DFT results

* C monomer on W(100): r2SCAN+rVV10 (remark: the slab's magnetism may be an artefact) nearest W neighbor distance in the transition-state geometry of the most favorable hop 1.99 Å, transition-state height above the clean surface's topmost atom, for the lowest-barrier hop 0.30 Å, Bader charge in the transition state (TS) of the easiest hop -1.34 e, absolute value of the Hirshfeld-projected spin moment on the adatom, easiest-hop TS 0.00 μ_B
* MnCl₂(10-14) surface, reaction Mn(py)2* + 2 Cl* → Mn vacancy + MnCl2(py)2(g) (py = pyridine) at a top Mn atom (originally bonded to 5 Cl), cell area 1.58 nm²: RPBE//r2SCAN+rVV10 (remark: not checked against measurements; a state may be metastable) desorption energy of the etching product -0.33 eV
* bare monoclinic-phase HfO₂ (-111) substrate, surface O atom (bonded to H and 2 Hf; donating an H bond to S; 0.1 Å above the adsorbate-free surface's top heavy atom) beside reacted EtSH (split into C2H5S (on Hf) and H (on O)), adsorbate coverage of 0.76 per nm²: r2SCAN on r2SCAN+rVV10 geometries (remark: other products may be lower) net Bader charge of the oxygen atom in the ground state -1.33 e, Bader charge of O with the core hole (hole charge included) -0.83 e
* non-crystalline In–Ga–Zn oxide with [In]:[Ga]:[Zn] = 2:2:1, Zn atom (bonded to 5 O at 1.97 to 2.34 Å), no defects, quench #1: r2SCAN with semicore states (remark: such values missed their lab check; a learned potential made the glass; the sign means little, as η is near 1) QCC C_Q for Zn-67 18.6 MHz
* Fe-substituted polar orthorhombic ZrO₂ with Fe on 18.8% of cation sites and 4.69% of the O sites vacant to compensate it, zero external stress, single Zr₂₆Fe₆O₆₁ SQS cell, concerted ferroelectric switching via tetragonal geometry: GGA-PBEsol (remark: the same calculation in r2SCAN+rVV10 missed its lab check; includes an atom's hop to another site; probably an upper bound; an electronic state is unsure; real films switch at far lower fields) intrinsic coercive field for forward switching, from the steepest slope of the energy path 7.5 MV/cm, intrinsic coercive field from the maximum slope of the switching path, backward 17.9 MV/cm
* (110)-oriented silicon terminated with one hydrogen per topmost surface atom, reaction Si-H* + AsH3 → Si-AsH2* + H2, 1.25 nm² supercell, gas pressure 10 Pa: transition-state theory on r2SCAN+rVV10 (remark: not checked against measurements) base-10 logarithm of the Arrhenius A factor for release of the gaseous product from the surface, in s⁻¹, at 250 °C 11.6, log10 k_des (k_des in s⁻¹) for the gaseous product at 250 °C 12.1
* hexagonal lanthanum oxide, Mo-on-La substitution: r2SCAN with HSE06 band edges (remark: less sure for a partly filled d or f shell; r2SCAN misplaces the host's 4f levels; the host's gap may be too narrow) transition level ε(+2/+3) measured from the VBM 2.55 eV, transition level ε(+2/+3) measured down from the CBM 2.73 eV, transition level ε(+1/+2) measured from the VBM 3.16 eV, transition level ε(+1/+2) measured down from the CBM 2.13 eV, transition level ε(-1/+1) measured from the VBM 3.79 eV, transition level ε(-1/+1) measured down from the CBM 1.50 eV
* TiSi2 [Fddd], O migration by the interstitial mechanism, with a the shortest axis and c the longest, at the highest saddle for diffusion within the (010) plane, O next to 2 Si and 1 Ti: r²SCAN (remark: rough, from a coarse k-mesh) Ω_rel 10.2 Å³
* Mo5/MoS₂ monolayer, freestanding, with 1 in 16 top S atoms vacant, lowest-energy structure found, unreacted with the surface: r2SCAN+rVV10 (remark: this method missed its lab check; each separated part has a vacancy of its own) −E_form per atom of the adsorbed cluster, relative to isolated adatoms (positive = stable) 0.09 eV
* the gas-phase dissociation ZrCl4(PMe3)⁻ → ZrCl3(PMe3) + Cl⁻: ωB97M-V//ωB97X-D3(BJ) (remark: not checked against measurements) dissociation energy (T = 0 K) 2.48 eV
* 2H-WS2 [P63/mmc], K on W's site: DD-RSH-CAM (remark: not converged with the cell's size; a lower state may be missing) E_ZPL (hole capture, initial charge -2) 0.82 eV, relaxation energy E_rel (hole capture, initial charge -2) 0.06 eV, luminescence peak if a centre of charge -2 captures a hole radiatively 0.76 eV, photoluminescence linewidth at 300 K for recombination of a valence-band hole with the defect in charge state -2 0.13 eV
* gas-phase reaction CH3OH → HCHO + H2: RPBE//PBE0-D3(BJ) (remark: the same calculation in ωB97M-V missed its lab check on main-group barriers) enthalpy barrier at 298 K for one step 334.4 kJ/mol